DFT results

Co2Se [Cmcm, no. 63] by r2SCAN+rVV10 => energy of formation -0.07 eV/atom
Sr6ScCr(BO3)6 [R-3] by r2SCAN+U => energy of formation -3.15 eV/atom
tungsten sulfoselenide [P-3m1, no. 164] by r2SCAN+rVV10 => volume 19.4 Å³/atom
Al6Ge5 [R-3c, no. 167], (10-11) slab, terminated by Al over Al and Ge by r2SCAN => calculated gap at face 0.00 eV
hafnia, migration of the oxygen vacancy, polar orthorhombic, 2+ charge state by RPA+ on HSE06's orbitals (remark: not checked against measurements) => migration barrier (one hop, over the third shortest distance, 2.65 Å) 0.77 eV
Ta5Ge2.25Ga0.75 [I4/mcm, no. 140], chemically disordered alloy by r2SCAN => mixing energy -5.5 meV/atom, interaction parameter -0.078 eV per shared site, density 14.1 g/cm³, volume above Vegard's law -0.1 %
potassium μ-oxo-bis(pentachlororuthenate(IV)) [I4/mmm, no. 139], (001) slab, terminated by half a plane of K over Cl by r2SCAN+rVV10 => outer atoms move out from slab middle (K) -0.45 Å
Tl2TeO3 [P21/c] by HSE06 => calculated layer band gap 3.84 eV
Y2SnTe4 [C2/m, no. 12], (100) slab, terminated by half a plane of Sn over Te by r2SCAN+rVV10 => surface energy 0.23 J/m2
RhSbO4 [I4_1md, no. 109], (101) slab, terminated by Sb over O, from the bulk band edges by r2SCAN => ionization energy 4.58 eV
Ba3Y2O6 [I4/mmm], Ba vacancy, site 4e at 0 0 0.18 by r2SCAN with HSE06 band edges => zero phonon line (electron capture at charge -1) 3.27 eV, relaxation energy (electron capture at charge -1) 0.98 eV, mean phonon energy (electron capture at charge -1) 42 meV, lower bound on the Huang Rhys factor (electron capture at charge -1) 23.2, classical barrier to nonradiative capture (electron capture at charge -1) 1.34 eV, emission peak if radiative (electron capture at charge -1) 2.29 eV
Ta2MoO6 [C2/m, no. 12], (100) slab, terminated by Mo over O by r2SCAN => moment within spheres of topmost atoms (Mo) 2.45 μB
EuSi2 [I41/amd], (101) surface, ending in Eu over Si by r2SCAN => work function 2.49 eV
Ca2ScMoO6 [P2_1/c, no. 14], (010) slab, terminated by O over O and Ca, from the bulk band edges by r2SCAN+U => electron affinity 4.05 eV
Ca2WO5 [C2], (20-1) surface, ending in Ca over O, from the bulk band edges by r2SCAN => electron affinity 1.61 eV
LaAs2P3 [P2_1/m, no. 11], N_P center, 2e position (0.28, 0.25, 0.93), grown under conditions most conducive to this defect by r2SCAN with HSE06 band edges => formation energy with Fermi level at valence band top (charge 0) 1.38 eV, formation energy with Fermi level at valence band top (charge -1) 1.79 eV, formation energy with Fermi level at valence band top (charge -2) 2.19 eV
LaBi3Se6 [P2_1/m, no. 11], F_Se center, Wyckoff position 2e at (0.97, 0.25, 0.11) by r2SCAN+rVV10 with HSE06 band edges (remark: further charges may be stable) => transition level above valence band (+1/-1) 1.28 eV, transition level below conduction band (+1/-1) 0.29 eV
Gd4Mo4O11 [Pbam, no. 55], (010) slab, terminated by Gd over Gd and 4 O by r2SCAN+U => filled surface states above valence top 0.18 eV, empty surface states below conduction bottom 0.71 eV, tensile surface stress averaged over directions -0.7 N/m
CuAu-ordered copper aluminum disulfide, Al_Cu center by r2SCAN with HSE06 band edges (remark: further charges may be stable) => zero phonon line (hole capture at charge 0) 1.66 eV, relaxation energy (hole capture at charge 0) 0.89 eV, mean phonon energy (hole capture at charge 0) 33 meV, lower bound on the Huang Rhys factor (hole capture at charge 0) 27.5, classical barrier to nonradiative capture (hole capture at charge 0) 0.16 eV, emission peak if radiative (hole capture at charge 0) 0.76 eV
cesium tetrathioarsenate [Pnma, no. 62], S_As center by r2SCAN+rVV10 with HSE06 band edges => zero phonon line (hole capture at charge 0) 2.09 eV, relaxation energy (hole capture at charge 0) 0.80 eV, mean phonon energy (hole capture at charge 0) 36 meV, lower bound on the Huang Rhys factor (hole capture at charge 0) 22.1, classical barrier to nonradiative capture (hole capture at charge 0) 0.51 eV, emission peak if radiative (hole capture at charge 0) 1.28 eV
InIBr4 [C2/c, no. 15] by r2SCAN+rVV10 => calculated band gap 2.25 eV
CaGa4O7 [C2/c, no. 15], (110) slab, terminated by O over Ga and O by r2SCAN => outer atoms move out from slab middle (O) 0.01 Å
ZnBe2S3 [Fdd2], F on S's site, site 16b at 0.02 0.42 0.62, in the growth that favours it most by r2SCAN with HSE06 band edges => formation energy with Fermi level in mid gap 1.72 eV
Li2SnS3 [C2/c], (101) surface, ending in Li2SnS3 over Li2SnS3, from the bulk band edges by r2SCAN => ionization energy 6.09 eV